DFT results

| crystal | space group | system | theory | remark | net magnetic moment μ [μ_B/atom] | lab value |
|---|---|---|---|---|---|---|
| Sr3Ni2Sn4O14 | C2 | - | PBE+U | - | 0.09 | - |
| PrCo2Si2 | I4/mmm | on the lattice of PrAg2Si2 | PBE | - | 0.69 | - |
| CoS2 | Pa-3 | spins alternating (001) planes | r2SCAN | - | 0.00 | CoS2 (pyrite, Pa-3): saturation moment per atom = 0.3 μB |
| sodium nickel dioxide | Cmcm | spins alternating (001) planes | PBEsol | - | 0.00 | - |
| CoPdSi | P-62m | spins alternating (0001) planes | r2SCAN | - | 0.00 | - |
| RbLiMn3O6 | C2 | - | PBE+U | - | 0.45 | - |
| Sr2MnSi2O8 | P4bm | - | PBE+U | - | 0.23 | - |
| RbFeNb2O7 | Pmc21 | - | r2SCAN | - | 0.00 | - |
| manganese monoselenide | R-3m | on the lattice of MnS | r2SCAN | - | 0.00 | - |
| CdHgMn2S4 | P3m1 | - | r2SCAN | not the ground state | 1.25 | - |
| CaNi4O8 | R-3m | - | PW91 | - | 0.13 | - |
| ZrTiCl6 | P-31m | - | LDA | - | 0.07 | - |
| KNa2Mn2F7 | I4/mmm | - | PBE+U | - | 0.00 | - |
| B2 platinum manganese | Pm-3m | - | r2SCAN+rVV10 | not the ground state | 2.34 | - |
| MoNbN2 | P4/mmm | on the lattice of ZrNbN2 | PBEsol | - | 0.00 | - |
| Heusler TmAu2In | Fm-3m | - | PBE+U | - | 0.36 | - |